W3TeO12 [R-3] was studied in LDA (remark: doubtful: it includes the strain energy of another functional's geometry), where its enthalpy of mixing ΔH<sub>mix</sub> from the R-3c end members TeO<sub>3</sub> and WO<sub>3</sub> equals -2.766 meV per atom.